Simulation summary

CCSD(T)//ωB97X-D3(BJ) gives the gas-phase dissociative electron attachment e⁻ + ZnMe(NSi2H6) → ZnMe⁻ + NSi2H6 (remark: not checked against measurements) a thermochemical threshold energy at 0 K of 3.47 eV.
PBEsol on r2SCAN geometries predicts that Ru migration by the vacancy mechanism in MoN [Pnma] (on Mo's site, paired with a vacancy of Mo, axes b < c < a) (remark: not checked against measurements; the perfect host can distort, which makes this less sure; a lower path may be missing; activation energies built on it missed their lab check) has a migration barrier (along [010]) of 3.14 eV, a upper bound on the migration barrier (within the (100) plane) of 3.23 eV, a upper bound on the migration barrier (in all three dimensions) of 3.33 eV and a top of the highest hop in which the guest moves (above the lowest guest-vacancy pair) of 2.75 eV.
PBEsol ΔSCF on r2SCAN+rVV10 geometries gives a surface Ru atom (bonded to H, 6 Al and 4 Ru, and to Si of the adsorbate; 0.1 Å above the adsorbate-free surface's top heavy atom; one of 2 alike) beside reacted SiH3(NiPr2) (split into C6H15NSi (on Al and Ru) and 2 × H (on Ru)) on bare RuAl(110) (coverage 1.00 per nm²) (remark: its lab check passed, but had no case like this; its calibration, in a metal, may not carry over; other products may be lower) a core-level Ru 3d5/2 binding energy (from the Fermi level, calibrated to one measured line) of 278.92 eV.
r2SCAN+rVV10 predicts that one H2O molecule in amorphous HfSiO4 (at one cell's bottleneck, in a ring of 2 Hf, 5 Si and 7 O atoms, centred 1.82 Å from the nearest atom of the undisturbed glass, closest contact H to O 1.77 Å, at the transition state) (remark: a learned potential made the glass; for the intact gas, which may also react with the glass) has a harmonic wavenumber of the guest with the glass held still (7th highest mode) of 300 cm-1 and a harmonic wavenumber of the guest with the glass held still (8th highest mode) of 230 cm-1.
HSE06 ΔSCF on r2SCAN+rVV10 geometries gives a surface O atom (bonded to H and Si, and to Hf of the adsorbate; donating an H bond to O; level with the adsorbate-free surface's top heavy atom; one of 3 alike) beside intact adsorbed HfBr4 on OH/4H-SiC(0001) (1 OH on every top-layer Si) (adsorbed at a surface density of 1.02 × 10¹⁴ per cm²) (remark: its lab check passed, but had no case like this; an idealized termination) a core-level O 1s binding energy (from the vacuum level of the adsorbate-free surface, calibrated to one measured line) of 537.29 eV.
LDA on PBEsol geometries predicts that Si randomly substituted for Rh in cubic Rh [Fm-3m, #225] (2.9 for every 100 atomic sites of the perfect crystal) has a density of states at the Fermi level of 1.2 states/(eV atom).
transition-state theory on optB88-vdW//r2SCAN+rVV10 gives the reaction [C2H3O2]* + Ru(EtCp)(NC4H4) → EtCp* + [C2H3O2]Ru(NC4H4)* (Ru(EtCp)(NC4H4) = (ethylcyclopentadienyl)(pyrrolyl)ruthenium) at a full inhibitor layer of acetic acid (bound by AcOH → C2H3O2* + ½ H2; 7.6 per nm²), less one molecule per cell, on clean (0001) facet of Ru (supercell area 1.57 nm², p_gas = 10 Pa) (remark: not checked against measurements; from a constrained structure, not a true saddle; with estimated vibrations) a log10 of the rate constant of the reaction from the adsorbed state in s⁻¹ (250 °C) of -34.7.
transition-state theory on rev-vdW-DF2//r2SCAN+rVV10 predicts that the reaction [C6H6N]* + Ru(tmm)(CO)3 → [C6H6N]Ru(tmm)(CO)2* + CO (Ru(tmm)(CO)3 = tricarbonyl(trimethylenemethane)ruthenium) at a full inhibitor layer of aniline (bound by aniline + OH* → C6H6N* + H2O; 4.5 per nm²) on amorphous Al2O3 with 7.2 OH/nm² (supercell area 1.11 nm², p_gas = 10 Pa) (remark: not checked against measurements; from a constrained structure, not a true saddle; one patch of a glass that a learned potential made; the final products' energy is unknown; the slab has a lower form; with estimated vibrations) has a log10 of the net rate per site in s⁻¹, ignoring competing reactions (150 °C) of -83.1, a log10 of the net rate per site in s⁻¹, ignoring competing reactions (250 °C) of -67.6 and a log10 of the net rate per site in s⁻¹, ignoring competing reactions (350 °C) of -57.0.
r2SCAN+rVV10 predicts that Ca/Ta co-doped zinc-blende GaN (33.3% Ca and 16.7% Ta, as fractions of cation sites) (zero pressure, one Ga24Ca16Ta8N48 SQS) has a mean Bader charge of Ga of 1.59 e, a mean Bader charge of Ta of 2.41 e, a mean Bader charge of Ca of 1.45 e and a mean Bader charge of N of -1.68 e.
PBE0-D3(BJ)//ωB97X-D3(BJ) predicts that the gas-phase ion-pair formation e⁻ + SiH2(OtBu) → SiH2⁻ + OtBu⁺ (rearranged) + e⁻ (remark: not checked against measurements) has a thermochemical threshold energy at 0 K of 8.47 eV.
harmonic transition-state theory on RPBE//rev-vdW-DF2 predicts that the reaction SiH2F* → SiHF* + H* on Si-terminated hexagonal MoSi2(10-11) (remark: the surface itself rearranges; a pose with a barely broken bond is lower) has a log10 of the forward rate constant in s⁻¹ (200 °C) of 13.0, a log10 of the forward rate constant in s⁻¹ (300 °C) of 13.1 and a log10 of the forward rate constant in s⁻¹ (400 °C) of 13.1.
rev-vdW-DF2//r2SCAN+rVV10 gives the reaction Ge2H6(g) → GeH3* + GeH3* (dissociative adsorption) at the two atoms of one dimer (bare Ge and bare Ge) on otherwise hydrogen-covered Ge0.875Sn0.125(001)-(2×1) surface, epitaxially strained to the Ge lattice parameter (−1.9%) (in-plane supercell area 2.56 nm²) (remark: not checked against measurements; one random arrangement of the alloy) an adsorption energy before reaction (negative if bound) of -0.47 eV and a reaction energy (from the separated reactants to the product) of -1.62 eV.
CCSD(T)//ωB97X-D3(BJ) gives the gas-phase dissociative electron attachment e⁻ + BH2(SiMe3) → BH(SiMe3)⁻ + H (remark: not checked against measurements) a thermochemical threshold energy at 0 K of 3.37 eV.
r2SCAN+rVV10 predicts that polar orthorhombic (Pca21) HfO2 with Sr on 3.12% of the cation sites and compensating vacancies on 1.56% of the O sites ((111) film at +3% biaxial strain, one quasi-random Hf31SrO63 cell, uniform polarization reversal with oxygen crossing the cation planes, through Pbcm) (remark: this method missed its lab check; real films switch at far lower fields) has an intrinsic coercive field from the path's steepest slope (forward) of 19.3 MV/cm and an intrinsic coercive field from the path's steepest slope (backward) of 17.5 MV/cm.
ωB97X-D3(BJ) gives gaseous InOBr⁺ (doublet, rearranged, cation of: bromooxoindium) a In-O distance of 2.438 Å, a In-Br distance of 4.126 Å and a Br-In-O angle of 1 degrees.
ωB97M-V//r2SCAN+rVV10 gives the reaction Zn(PMe3)* + PMe3(g) → Zn(PMe3)2* at a top Zn atom (originally bonded to 4 F and 1 O) on fluorinated wz-ZnO(10-10), 11.9 F nm⁻² (1.34 nm² slab cell) (remark: not checked against measurements; a state may be metastable; the surface is metastable, as it has a lower form) a reaction energy of the ligand's uptake of -1.57 eV.
RPBE//rev-vdW-DF2 predicts that the reaction 13 Al(C2H5)3(g) + 3 TiF4(g) → Ti3Al(s) + 12 Al(C2H5)2F(g) + 15/2 C2H4(g) + 15/2 C2H6(g) (remark: this method missed its lab check, putting depositions too far uphill) has an electronic reaction energy of -0.92 eV, a reaction free energy with each gas at 1 bar (200 °C) of -8.38 eV, a reaction free energy with each gas at 1 bar (300 °C) of -9.88 eV and a reaction free energy with each gas at 1 bar (400 °C) of -11.33 eV.
DFT (r2SCAN) predicts that Ni on Al's site in wurtzite AlN [P63mc] (net spin 3 μB at charge 0 and 2 μB at charge -1) (remark: such barriers missed their lab check, and real ones can be far lower) has a Marcus capture barrier (electron capture at charge 0) of 2.20 eV, a classical capture barrier from the configuration-coordinate curves (hole capture at charge -1) of 1.01 eV and a Marcus capture barrier (hole capture at charge -1) of 0.85 eV.
scalar-relativistic r2SCAN predicts that the Ca + Sc system (two neutral atoms in free space) (stationary Ca atom bombarded by Sc at the stated lab energy, classical treatment, repulsive wall only, lowest state found) (remark: not checked against measurements) has a nuclear stopping cross section (at 212 eV) of 368 eV Å², a nuclear stopping cross section (at 637 eV) of 625 eV Å², a nuclear stopping cross section (at 2122 eV) of 1020 eV Å² and a nuclear stopping cross section (at 6365 eV) of 1380 eV Å².
ωB97M-V/SMD//B3LYP-D4 gives the aqueous cleavage of the Sn-O bond of Sn(OH)3-OSn(OH)2CH3 (a cluster model of a tin-oxo resist) by F⁻ (3 further explicit waters, etchant at 1 mol/L, a path on which the metal first binds the new group) (remark: this method missed its lab check; the metal has fewer neighbors than in many solids, so may react far more easily than its film; the metal may hold too few waters; ωB97M-V's barriers on metals are below measured ones; forms with a further bridge, which can be much lower, were left out) a gas-phase electronic part of the Gibbs energy barrier at 25 °C of 31.4 kJ/mol, a continuum solvation part of the Gibbs energy barrier at 25 °C of 16.8 kJ/mol, a zero-point part of the Gibbs energy barrier at 25 °C of 1.4 kJ/mol, a thermal enthalpy part of the Gibbs energy barrier at 25 °C of -2.5 kJ/mol and an entropic (-TΔS) part of the Gibbs energy barrier at 25 °C of 3.4 kJ/mol.
RPBE ΔSCF on r2SCAN+rVV10 geometries gives a Cl atom (bonded to B) of intact adsorbed BCl3 on Ir(111) with a quarter monolayer of O adsorbed at fcc hollows in a (2×2) pattern (adsorbed at a surface density of 0.98 × 10¹⁴ per cm²) (remark: not checked against measurements; partly dissociated, with a bond stretched by over 18%; a bond of the surface opens) a core-level Cl 2p3/2 binding-energy shift (relative to Cl bonded to B in gaseous BCl3, after adding the adsorbate-free surface's work function) of -2.74 eV.
rev-vdW-DF2 predicts that the reaction cyclo[CH(SiH2)CHCHCHCH]* → cyclo[CH(SiH)CHCHCHCH]* + H* on Si-terminated NbSi2(10-12) (remark: not checked against measurements) has a reaction energy (each species adsorbed separately) of 0.01 eV.
hybrid DFT (HSE06) predicts that an antimony atom occupying a silicon lattice site in α-Si3N4 (6c Wyckoff site, 4 N neighbors, mean distance 1.74 Å) (remark: a charge may not be stable; the carriers may be the host's own; the host's gap may be too narrow; this method missed its lab check) has a transition level above valence band (-2/-3) of 5.49 eV, a transition level below conduction band (-2/-3) of 0.64 eV, a transition level above valence band (-3/-4) of 5.70 eV and a transition level below conduction band (-3/-4) of 0.43 eV.
scalar-relativistic LDA predicts that the Se + Os system (two neutral atoms in free space) (lowest state found, impact parameter b = 0, vs. Ecm) (remark: not checked against measurements) has a distance of closest approach (at 300 eV) of 0.913 Å, a distance of closest approach (at 1000 eV) of 0.678 Å and a distance of closest approach (at 3000 eV) of 0.502 Å.